Calculated properties

Compound, System, Theory, Remark, Result
non-crystalline Al2O3 with 7.2 surface OH groups per square nanometer, "reaction [C4H10Si]H* + MoCl5 → [C4H10Si]MoCl4* + HCl at a full inhibitor layer of butylsilane (bound by SiH3(nBu) + H* → SiC4H11* + H2; 2.7 per nm²), less one molecule per cell,, 1.11 nm² surface unit cell, gas-phase pressure of 10 Pa", transition-state theory on rev-vdW-DF2//r2SCAN+rVV10, not checked against measurements; one patch of a glass that a learned potential made; the slab has a lower form; with estimated vibrations, "log₁₀ of the net reaction rate per surface site (s⁻¹) at 250 °C, side reactions ignored -1.2; log₁₀ of the net reaction rate per surface site (s⁻¹) at 400 °C, side reactions ignored -1.1; log₁₀ of the net reaction rate per surface site (s⁻¹) at 550 °C, side reactions ignored -0.9"
"4H-SiC(0001), with one H on each top Si atom", "reaction Si-H* + MoO2Cl2 → Si-Cl* + MoHO2Cl, 0.98 nm² cell, gas at 10 Pa", transition-state theory on r2SCAN+rVV10, this method missed its lab check on sticking probabilities; on the hexagonally stacked one of this polytype's two terraces; with estimated vibrations, "log₁₀ of the net reaction rate per surface site (s⁻¹) at 150 °C, side reactions ignored -17.1; log₁₀ of the net reaction rate per surface site (s⁻¹) at 250 °C, side reactions ignored -13.9; log₁₀ of the net reaction rate per surface site (s⁻¹) at 350 °C, side reactions ignored -11.8; log₁₀ of the net reaction rate per surface site (s⁻¹) at 450 °C, side reactions ignored -10.2"
non-crystalline SiO2 with 4.1 surface OH groups per square nanometer, "reaction O-H* + HfCl4 → O-HfCl3* + HCl at a full inhibitor layer of trimethoxy(phenyl)silane (bound by SiPh(OMe)3 + H* → SiC8H11O2* + CH4O; 2.1 per nm²), 1.45 nm² surface unit cell, gas-phase pressure of 10 Pa", transition-state theory on HSE06-D3(BJ)//r2SCAN+rVV10, not checked against measurements; one patch of a glass that a learned potential made; the slab has a lower form; with estimated vibrations, "log₁₀ of the net reaction rate per surface site (s⁻¹) at 150 °C, side reactions ignored 4.0; log₁₀ of the net reaction rate per surface site (s⁻¹) at 250 °C, side reactions ignored 4.1; log₁₀ of the net reaction rate per surface site (s⁻¹) at 350 °C, side reactions ignored 3.7"
amorphous HfO2 with 6.7 OH per nm², "reaction C5H13O2Si* + H2 → C5H14O2Si + H* at a full inhibitor layer of trimethoxy(propyl)silane (bound by Si(nPr)(OMe)3 + H* → SiC5H13O2* + CH4O; 2.5 per nm²), 1.19 nm² cell, gas at 10 Pa", transition-state theory on ωB97M-V//r2SCAN+rVV10, r2SCAN+rVV10 missed its lab check on layers' densities and losses; a higher saddle may lie on the way; one patch of a glass that a learned potential made; the loss may only thin the layer; the reference surface relaxed to a lower form, "log₁₀ of the net reaction rate per surface site (s⁻¹) at 150 °C, side reactions ignored -23.0; log₁₀ of the net reaction rate per surface site (s⁻¹) at 250 °C, side reactions ignored -18.3; log₁₀ of the net reaction rate per surface site (s⁻¹) at 350 °C, side reactions ignored -15.1; log₁₀ of the net reaction rate per surface site (s⁻¹) at 450 °C, side reactions ignored -12.8"
amorphous TiO2 with 4.1 OH per nm², "reaction [C5H7O2]* + HfCl4 → Cl* + [C5H7O2]HfCl3* at a full inhibitor layer of acetylacetone (enol) (bound by Hacac + OH* → C5H7O2* + H2O; 2.0 per nm²), 1.46 nm² cell, gas at 10 Pa", transition-state theory on HSE06-D3(BJ)//r2SCAN+rVV10, "not checked against measurements; a higher saddle may lie on the way; one patch of a glass that a learned potential made; the product can fall back, so it assumes a further step that takes 1 s; with estimated vibrations", "log₁₀ of the net reaction rate per surface site (s⁻¹) at 150 °C, side reactions ignored -10.2; log₁₀ of the net reaction rate per surface site (s⁻¹) at 250 °C, side reactions ignored -8.3; log₁₀ of the net reaction rate per surface site (s⁻¹) at 350 °C, side reactions ignored -6.9"
bare Ru(0001), "reaction HfI4 → HfI3* + I* at a full inhibitor layer of butanal (bound by butanal → C4H7O* + ½ H2; 3.8 per nm²), 1.57 nm² cell, gas at 10 Pa", transition-state theory on r2SCAN+rVV10, "not checked against measurements; from a constrained structure, not a true saddle; the inhibitors move aside, over an unknown barrier; the rate leaves out the wait in a deeper state, so may be far too fast; the top may be a constrained point on the way into the layer; with estimated vibrations", "log₁₀ of the net reaction rate per surface site (s⁻¹) at 150 °C, side reactions ignored 0.2; log₁₀ of the net reaction rate per surface site (s⁻¹) at 250 °C, side reactions ignored -0.2; log₁₀ of the net reaction rate per surface site (s⁻¹) at 350 °C, side reactions ignored -0.5"
clean TiN (100) facet, "reaction Ru(EtCp)(dmpd) → Ru(EtCp)* + dmpd* (Ru(EtCp)(dmpd) = (2,4-dimethylpentadienyl)(ethylcyclopentadienyl)ruthenium) at a full inhibitor layer of trimethoxy(propyl)silane (bound by Si(nPr)(OMe)3 → SiC5H13O2* + CH3O*; 1.7 per nm²), 1.78 nm² surface unit cell, gas-phase pressure of 10 Pa", transition-state theory on r2SCAN+rVV10, "not checked against measurements; a structure isn't fully relaxed; from a constrained structure, not a true saddle; its electronic state is in doubt; the final products' energy is unknown; with estimated vibrations", "log₁₀ of the net reaction rate per surface site (s⁻¹) at 150 °C, side reactions ignored -55.7; log₁₀ of the net reaction rate per surface site (s⁻¹) at 250 °C, side reactions ignored -45.4; log₁₀ of the net reaction rate per surface site (s⁻¹) at 350 °C, side reactions ignored -38.3"
"hydroxylated monoclinic ZrO2(-111), with 4.5 bridging OH per nm², carrying the product of O-H* + RuCp2 → O-Ru(C5H5)* + CpH", "reaction Ru(C5H5)* + H2 → RuH* + CpH, 1.33 nm² surface unit cell, gas-phase pressure of 10 Pa", transition-state theory on r2SCAN+rVV10, "not checked against measurements; a lower path may exist; the precursor's own reaction is doubtful; the product can fall back, so it assumes a further step that takes 1 s; with estimated vibrations", "log₁₀ of the net reaction rate per surface site (s⁻¹) at 150 °C, side reactions ignored -22.8; log₁₀ of the net reaction rate per surface site (s⁻¹) at 250 °C, side reactions ignored -17.9; log₁₀ of the net reaction rate per surface site (s⁻¹) at 350 °C, side reactions ignored -14.7; log₁₀ of the net reaction rate per surface site (s⁻¹) at 450 °C, side reactions ignored -13.7"
clean Co(0001) surface, "reaction HfCl4 → HfCl3* + Cl* at a full inhibitor layer of acetylacetone (enol) (bound by Hacac → C5H7O2* + ½ H2; 2.7 per nm²), less one molecule per cell,, 1.47 nm² surface unit cell, gas-phase pressure of 10 Pa", transition-state theory on optB88-vdW//r2SCAN+rVV10, "not checked against measurements; from a constrained structure, not a true saddle; the product can fall back, so it assumes a further step that takes 1 s; with estimated vibrations", "log₁₀ of the net reaction rate per surface site (s⁻¹) at 150 °C, side reactions ignored -4.4; log₁₀ of the net reaction rate per surface site (s⁻¹) at 250 °C, side reactions ignored -3.3; log₁₀ of the net reaction rate per surface site (s⁻¹) at 350 °C, side reactions ignored -2.6"
clean Pt(111) surface, "reaction Ru(tmm)(CO)3 → Ru(tmm)(CO)2* + CO* (Ru(tmm)(CO)3 = tricarbonyl(trimethylenemethane)ruthenium) at a full inhibitor layer of (dimethylamino)trimethylsilane (bound by SiMe3(NMe2) → SiC5H14N* + ½ H2; 1.8 per nm²), less one molecule per cell,, 1.67 nm² surface unit cell, gas-phase pressure of 10 Pa", transition-state theory on rev-vdW-DF2//r2SCAN+rVV10, "not checked against measurements; the product can fall back, so it assumes a further step that takes 1 s; with estimated vibrations", "log₁₀ of the net reaction rate per surface site (s⁻¹) at 150 °C, side reactions ignored 0.7; log₁₀ of the net reaction rate per surface site (s⁻¹) at 250 °C, side reactions ignored 0.9; log₁₀ of the net reaction rate per surface site (s⁻¹) at 350 °C, side reactions ignored 1.0"
a-Si3N4 with 4.3 NH2/nm² and 4.3 NH/nm², "reaction [C2H3O2]* + Ti(NMe2)4 → NMe2* + [C2H3O2]Ti(NMe2)3 (Ti(NMe2)4 = tetrakis(dimethylamido)titanium) at a full inhibitor layer of acetic acid (bound by AcOH + NH2* → C2H3O2* + NH3; 4.3 per nm²), less one molecule per cell,, 1.16 nm² surface unit cell, gas-phase pressure of 10 Pa", transition-state theory on ωB97M-V//r2SCAN+rVV10, not checked against measurements; its edge-sharing tetrahedra may be unusually reactive; one patch of a glass that a learned potential made; the slab has a lower form; with estimated vibrations, "log₁₀ of the net reaction rate per surface site (s⁻¹) at 150 °C, side reactions ignored -25.4; log₁₀ of the net reaction rate per surface site (s⁻¹) at 250 °C, side reactions ignored -21.3; log₁₀ of the net reaction rate per surface site (s⁻¹) at 350 °C, side reactions ignored -18.5"
"Cu2O(100) surface bearing 5.6 bridging OH groups per nm², representing the native oxide of copper", "reaction OH* + aniline → NHPh* + H2O, 1.43 nm² surface unit cell, gas-phase pressure of 10 Pa", transition-state theory on optB88-vdW//r2SCAN+rVV10, r2SCAN+rVV10 missed its lab check on sticking probabilities, "log₁₀ of the net reaction rate per surface site (s⁻¹) at 150 °C, side reactions ignored 2.0; log₁₀ of the net reaction rate per surface site (s⁻¹) at 250 °C, side reactions ignored 1.4; log₁₀ of the net reaction rate per surface site (s⁻¹) at 350 °C, side reactions ignored 1.0; log₁₀ of the net reaction rate per surface site (s⁻¹) at 450 °C, side reactions ignored 0.8"
clean W(110) surface, "reaction Mo(NtBu)2(NMe2)2 → Mo(NtBu)2(NMe2)* + NMe2* (Mo(NtBu)2(NMe2)2 = bis(tert-butylimido)bis(dimethylamido)molybdenum) at a full inhibitor layer of (dimethylamino)trimethylsilane (bound by SiMe3(NMe2) → SiC5H14N* + ½ H2; 2.0 per nm²), 1.48 nm² surface unit cell, gas-phase pressure of 10 Pa", transition-state theory on rev-vdW-DF2//r2SCAN+rVV10, "not checked against measurements; a product has no bond to the surface, and might desorb; an unconfirmed saddle; its electronic state is in doubt; the inhibitors move aside, over an unknown barrier; with estimated vibrations", "log₁₀ of the net reaction rate per surface site (s⁻¹) at 150 °C, side reactions ignored -30.8; log₁₀ of the net reaction rate per surface site (s⁻¹) at 250 °C, side reactions ignored -26.2; log₁₀ of the net reaction rate per surface site (s⁻¹) at 350 °C, side reactions ignored -23.2"
non-crystalline Ta2O5 with 4.7 surface OH groups per square nanometer, "reaction C5H13O3Si* + H* → C5H14O3Si at a full inhibitor layer of trimethoxy(propyl)silane (bound by Si(nPr)(OMe)3 + H* → SiC5H13O2* + CH4O; 1.6 per nm²), 1.27 nm² of surface per supercell", transition-state theory on optB88-vdW//r2SCAN+rVV10, r2SCAN+rVV10 missed its lab check on layers' densities and losses; a higher saddle may lie on the way; one patch of a glass that a learned potential made; other bonds change too; the loss may only thin the layer; the slab has a lower form, "log₁₀ of the net reaction rate per surface site (s⁻¹) at 150 °C, side reactions ignored -8.3; log₁₀ of the net reaction rate per surface site (s⁻¹) at 250 °C, side reactions ignored -2.7; log₁₀ of the net reaction rate per surface site (s⁻¹) at 350 °C, side reactions ignored 0.9; log₁₀ of the net reaction rate per surface site (s⁻¹) at 450 °C, side reactions ignored 2.6"
clean Mo(110) surface, "reaction Mo(NtBu)2(NMe2)2 → Mo(NtBu)2(NMe2)* + NMe2* (Mo(NtBu)2(NMe2)2 = bis(tert-butylimido)bis(dimethylamido)molybdenum) at a full inhibitor layer of butylphosphonic acid (bound by BuPO3H2 → PC4H10O3* + ½ H2; 5.9 per nm²), less one molecule per cell,, 1.54 nm² surface unit cell, gas-phase pressure of 10 Pa", transition-state theory on rev-vdW-DF2//r2SCAN+rVV10, "not checked against measurements; a surface atom is drawn up, over an unknown barrier; from a constrained structure, not a true saddle; its electronic state is in doubt; the final products' energy is unknown; the inhibitors move aside, over an unknown barrier; the reference layer relaxed to a lower form; the top may be a constrained point on the way into the layer; with estimated vibrations", "log₁₀ of the net reaction rate per surface site (s⁻¹) at 150 °C, side reactions ignored -101.9; log₁₀ of the net reaction rate per surface site (s⁻¹) at 250 °C, side reactions ignored -83.6; log₁₀ of the net reaction rate per surface site (s⁻¹) at 350 °C, side reactions ignored -71.2"
"AlN(0001) with every outermost Al atom capped, 75% by NH2 and 25% by NH3", "reaction Mo(CO)6 → Mo(CO)5* + CO, 1.00 nm² surface unit cell, gas-phase pressure of 10 Pa", transition-state theory on ωB97M-V//r2SCAN+rVV10, r2SCAN+rVV10 missed its lab check on sticking probabilities; the polar slab has an unscreened field, "log₁₀ of the net reaction rate per surface site (s⁻¹) at 150 °C, side reactions ignored -10.4; log₁₀ of the net reaction rate per surface site (s⁻¹) at 250 °C, side reactions ignored -8.3; log₁₀ of the net reaction rate per surface site (s⁻¹) at 350 °C, side reactions ignored -6.9; log₁₀ of the net reaction rate per surface site (s⁻¹) at 450 °C, side reactions ignored -5.9"
clean Cu(111) surface, "reaction SiH3(nBu) → SiH2(nBu)* + H* (SiH3(nBu) = butylsilane), 0.88 nm² surface unit cell, gas-phase pressure of 10 Pa", transition-state theory on rev-vdW-DF2//r2SCAN+rVV10, this method missed its lab check on sticking probabilities; assumes that the H is carried off; no saddle was found, "log₁₀ of the net reaction rate per surface site (s⁻¹) at 150 °C, side reactions ignored 4.4; log₁₀ of the net reaction rate per surface site (s⁻¹) at 250 °C, side reactions ignored 4.4; log₁₀ of the net reaction rate per surface site (s⁻¹) at 350 °C, side reactions ignored 4.4; log₁₀ of the net reaction rate per surface site (s⁻¹) at 450 °C, side reactions ignored 4.3"
"Si(100)-(2×1), with one H on each dimer atom, carrying the product of Si-H* + RuCpEt(CO)2 → Si-RuEt(CO)2* + CpH", "reaction RuEt(CO)2* + H2 → RuH(CO)2* + C2H6 (with further changes of bonds), 1.18 nm² surface unit cell, gas-phase pressure of 10 Pa", transition-state theory on optB88-vdW//r2SCAN+rVV10, not checked against measurements; a lower path may exist; includes a rearrangement of the surface; other bonds change too, "log₁₀ of the net reaction rate per surface site (s⁻¹) at 150 °C, side reactions ignored 0.4; log₁₀ of the net reaction rate per surface site (s⁻¹) at 250 °C, side reactions ignored 0.9; log₁₀ of the net reaction rate per surface site (s⁻¹) at 350 °C, side reactions ignored 1.2; log₁₀ of the net reaction rate per surface site (s⁻¹) at 450 °C, side reactions ignored 1.4"